Calculated properties

## anion-doped polar o-HfO2 with 1.56% of the anion sites occupied by C and 1.56% of the O sites vacant as charge compensation, fully relaxed Hf32CO62 supercell, single-domain, x_1 along the long axis and x_3 along P, with P referenced to fluorite
DFT-LDA results
remark: not checked against measurements
33 component of the piezoelectric stress tensor e: -1.15 C/m2
31 component of the piezoelectric stress tensor e: -1.07 C/m2
32 component of the piezoelectric stress tensor e: -1.15 C/m2
15 component of the piezoelectric stress tensor e: -0.09 C/m2
24 component of the piezoelectric stress tensor e: 0.82 C/m2

## rutile TiO2, Fe(Ti), charge -1, spin 5/2, about D2h symmetry, nucleus: Ti with 6 O at 1.92 to 2.00 Å, 2.96 Å from the atom with the most spin, mean of 2 alike
PBEsol on HSE06 geometries results
remark: not checked against measurements; the sign means little, as η is near 1
CQ(⁴⁷Ti): 17.0 MHz

## a-SiO2 with 4.1 F/nm², ligand transfer F* + SiCl(CH3)3 → Cl* + SiF(CH3)3, which hands Cl to a top Si atom (originally bonded to 3 O and 1 F), surface unit cell of 1.45 nm²
r2SCAN+rVV10 results
remark: one patch of a glass that a learned potential made; the surface is metastable, as it has a lower form
interatomic Cl-Si distance in the activated complex (bond made by the reaction): 2.16 angstrom
interatomic Si-F distance in the activated complex (bond made by the reaction): 2.05 angstrom
r(Si-Cl) at the TS, bond broken: 2.52 angstrom
r(F-Si) at the TS, bond broken: 1.82 angstrom
lower limit of the imaginary vibrational frequency at the transition state: 158 cm-1

## non-crystalline Ga-Zn oxide of metal composition Ga:Zn = 5:1, O atom (bonded to 3 Ga; 2.35 Å from the defect) at interstitial H (charge -1; as H on metal; nearest metals Zn at 1.7 Å, Ga at 1.7 Å, Ga at 2.6 Å, Ga at 2.6 Å and Ga at 3.3 Å)
LAK on r2SCAN geometries results
remark: such values missed their lab check; a learned potential made the glass; usually not the lowest form at this charge
¹⁷O NMR quadrupolar coupling parameter C_Q: 5.04 MHz

## HfS2 (space group P-3m1, No. 164), 1T, tensile strain along [0001] with all other stresses allowed to relax
rev-vdW-DF2 results
remark: the same calculation in r2SCAN+rVV10 missed its lab check
theoretical tensile strength, taken at the first true-stress peak: 1.60 GPa

## bare Si(100) slab with p(2×2) dimer buckling, N atom (in C4H10N; bonded to 2 C, and to Si of the surface) of reacted SiH2(NEt2)2 (split into C4H12NSi (on Si) and C4H10N (on Si)), surface coverage 0.42 nm⁻²
HSE06 ΔSCF on r2SCAN+rVV10 geometries results
remark: not checked against measurements; other products may be lower
core-level N 1s binding-energy shift relative to N bonded to 2 C and Si in gaseous SiH2(NEt2)2: -0.76 eV

## ferroelectric orthorhombic HfO2, nearest-neighbor Ti(Hf)–H(i) pair, charge 0, C1 symmetry, local vibrational mode: the highest of 3, mainly a stretch of O-H
r2SCAN meta-GGA results
anharmonic fundamental wavenumber without mode coupling: 3450 cm-1
anharmonic first-overtone frequency: 6721 cm-1
anharmonic v = 0 → 1 transition wavenumber on deuteration (H → D): 2543 cm-1
hydrogen-to-deuterium ratio of anharmonic vibrational wavenumbers: 1.357
(ν_anh − ν_harm)/ν_harm: -4.7 %

## bare AlN(10-10), C atom (bonded to 2 F and C) of intact adsorbed hexafluorobutadiene, coverage 1.08 per nm²
HSE06 ΔSCF on r2SCAN+rVV10 geometries results
remark: its lab check passed, but had no case like this; at best metastable, as a reacted form is lower; less sure, as electrons probably drifted into a level that the hole pulls down
C 1s core-level binding energy (CLBE, from the surface's pre-adsorption vacuum level, aligned to one measured peak): 294.90 eV

## beta-Si3N4 (space group P63/m, No. 176), C(Si), total magnetic moment 0 μB for q = 0 and 1 μB for q = -1
HISS results
remark: one charge is never the lowest (negative U); such values missed their lab check
emission linewidth at 0 K for hole capture by the -1 charge state: 0.47 eV

## Al4Sb3As (space group P-43m, No. 215), Pt(i), alloy with an ordered atomic arrangement
DD-RSH-CAM results
remark: a lower state may be missing; spin-orbit coupling matters here, and is left out; less sure for a partly filled d or f shell; a charge may not be stable; this method missed its lab check
(+/0) level relative to the valence band maximum: 0.10 eV
(+/0) level's depth below the conduction band minimum: 1.37 eV

## single Pt atom adsorbed on W(100)
transition-state theory on PBEsol with r2SCAN+rVV10's prefactor results
remark: the same calculation in r2SCAN+rVV10 missed its lab check on barriers; the prefactor is assumed, and may be tenfold off
kex per path, adatom ↔ surface atom (T = 25 °C): 2.1e-09 s⁻¹
kex per path, adatom ↔ surface atom (T = 100 °C): 3.3e-05 s⁻¹
kex per path, adatom ↔ surface atom (T = 250 °C): 2.0 s⁻¹
kex per path, adatom ↔ surface atom (T = 400 °C): 880 s⁻¹

## the reactant complex of the gas-phase protolysis Al(CH3CH(CH3)O)(CH3)2 + CH3OH → Al(CH3O)(CH3)2 + CH3CH(CH3)OH, singlet
ωB97X-D3(BJ) results
molar entropy at 298 K and 1 bar referenced to the isolated reactants: -175.1 J/(mol K)
sum of Hirshfeld charges on the atoms of the first reactant: -0.26 e

## Hg-substituted GaN (P63mc, Ga-site dopant fraction 6.25%, dopant concentration 2.7×10²¹ cm⁻³), non-SOC calculation, ordered array of neutral impurities, host at its undoped r2SCAN lattice constants
LAK on r2SCAN geometries results
remark: not checked against measurements; the valence band edge is ill-defined
dopant-induced shift ΔE of the lowest-lying sublevel of the majority-spin valence-band edge: -0.272 eV
spectral weight of the lowest component of the split valence band maximum in the majority-spin channel: 30 %
change in energy with doping of the next-to-lowest level split from the top of the valence band, for majority spin: 0.186 eV
2nd-lowest Ev sublevel spectral weight (majority spin): 59 %

## amorphous In2O3 capped with amorphous HfO2, O atom (bonded to 4 In at 2.10 to 2.17 Å; 3.0 Å from the defect's centre; 2.4 Å into the amorphous In2O3 from the interface) at an O vacancy with added N (charge -1; at the interface) in a stack
r2SCAN ΔSCF on HSE06 geometries results
remark: atoms' shifts narrowly missed their lab check; one small model of the interface
ΔEB(O 1s) referenced to the average line position inside the a-In2O3 layer without the defect: -0.73 eV

## crystalline Al2O3 (space group R-3c), etch reaction 1/2 Al2O3(s) + 3 CH3SH(g) → Al(SCH3)3(g) + 1.5 H2O(g)
HSE06-D3(BJ)//r2SCAN+rVV10 results
remark: only r2SCAN+rVV10 has a lab check's verdict
energy of the overall reaction per atom removed: 3.07 eV

## Ni2Si (space group Pnma, No. 62), iridium impurity atoms dissolved, chemical potentials bounded by the elemental phases or spontaneous vacancy formation, competing compounds not considered
PBEsol on r2SCAN geometries results
remark: not checked against measurements; the whole cell distorts, so it may depend on the cell's size; this route is in doubt
equilibrium activation energy for diffusion by the interstitial mechanism, relative to its most stable site (Ni-rich limit): 4.89 eV
equilibrium activation energy for diffusion by the interstitial mechanism, relative to its most stable site (Si-rich limit): 5.83 eV

## single adatom of Cu on Al(111) with one quarter of its top-layer sites taken by Zr
r2SCAN+rVV10 results
remark: the adatom is metastable, as it's lower once it enters or rearranges the surface; the added element's arrangement is assumed
shortest distance to an Al atom at the most stable adsorption site: 2.36 angstrom
height above the topmost atom of the clean surface at the most stable adsorption site: 1.48 angstrom
abs(μ_spin) on the adatom (Hirshfeld, lowest site): 0.00 μB

## hafnon (HfSiO4), nearest-neighbor Al(Si)–Al(Si) pair, most stable configuration of each charge state
HSE06 hybrid DFT results
remark: not checked against measurements
V_rel (q = 0): 8.5 Å3
rate of change of formation energy with (001) in-plane biaxial tensile strain at charge 0: -30 meV/%
rate of change of the formation energy with uniaxial-stress tensile strain along [100], q = 0, lowest value over orientations: -34 meV/%
strain derivative of the defect formation energy for uniaxial stress along [100] (tensile strain positive), charge state 0, maximum over defect orientations: 5 meV/%

## O interstitial in an amorphous In-Ga mixed oxide (In:Ga = 2:1 by moles of metal), where the defect of charge 0 is a peroxide species, first O coordinated to Ga at 1.92 Å and In at 2.18 Å, second to In at 2.15 and 2.26 Å
HSE06 hybrid DFT results
remark: a learned potential made the glass; not checked against measurements, and a related check on crystals missed; one site in one model
(0/2-) level relative to the valence band maximum: 1.64 eV

## amorphous In-Ga-Zn-O (In:Ga:Zn = 1:2:1), O atom (bonded to 1 In and 2 Ga; 3.35 Å from the defect) at an O vacancy (charge 0; the missing O was bonded to 2 Ga and 2 Zn; nearest metals Ga at 1.3 Å, Zn at 1.8 Å, Zn at 2.0 Å, Ga at 2.4 Å and Ga at 3.2 Å)
HSE06 on r2SCAN geometries results
remark: such values missed their lab check; a learned potential made the glass; includes a lasting rearrangement of the glass; the sign means little, as η is near 1
¹⁷O NMR quadrupolar coupling parameter C_Q: 3.53 MHz

## 4H-SiC, nearest-neighbor Mg(Si)–C(i) pair, most stable configuration of each charge state
r2SCAN meta-GGA results
remark: not checked against measurements
V_rel (q = 0): 17.5 Å3
rate of change of formation energy with (001) in-plane biaxial tensile strain at charge 0: -455 meV/%
rate of change of the formation energy with uniaxial-stress tensile strain along [100], q = 0, lowest value over orientations: -292 meV/%
strain derivative of the defect formation energy for uniaxial stress along [100] (tensile strain positive), charge state 0, maximum over defect orientations: -115 meV/%

## InGaZnO4 glass, reaction In-O + NH3 → In-NH2 + H-O of one molecule with one In-O bond, for one 2.14 Å bond chosen as representative, with 6 O around the In under attack and 1 Ga plus 2 In around the leaving O, at 120° and 131° to the bond
transition-state theory on r2SCAN+rVV10 results
remark: not checked against measurements; a learned potential made the glass; other bonds change too; may be several orders of magnitude too high; the search is unsure in glasses with a metal; rough, as the saddle's unstable mode wasn't resolved; no tunnelling or back reaction
decadic logarithm of the rate coefficient in s⁻¹ for a molecule in the site neighbouring the bond at 25 °C: 7.4
log10 of the number of reactions per bond per second at 25 °C when equilibrated with the gas at 1 bar: -31.0

## the gas-phase protolysis Ta(CH3)2Cl2F + HF → Ta(CH3)Cl2F2 + CH4
ωB97M-V//ωB97X-D3(BJ) results
remark: this method missed its lab check on transition metals' reaction enthalpies
298 K reaction enthalpy: -178.4 kJ mol⁻¹
reaction Gibbs energy ΔrG at 100 °C and 1 bar: -178.0 kJ mol⁻¹
reaction Gibbs energy ΔrG at 200 °C and 1 bar: -177.5 kJ mol⁻¹
reaction Gibbs energy ΔrG at 300 °C and 1 bar: -176.7 kJ mol⁻¹
reaction Gibbs energy ΔrG at 400 °C and 1 bar: -175.7 kJ mol⁻¹

## non-crystalline In-Ga oxide of metal composition In:Ga = 3:1, O atom (bonded to 2 In and 1 Ga; to 3 In and 1 Ga without the defect; 2.11 Å from the defect) at interstitial H (charge +1; as a hydroxyl; nearest metals Ga at 2.5 Å, In at 2.5 Å, In at 2.6 Å, In at 2.6 Å and In at 3.1 Å)
HSE06 on r2SCAN geometries results
remark: such values missed their lab check; a learned potential made the glass
¹⁷O NMR quadrupolar coupling parameter C_Q: 3.82 MHz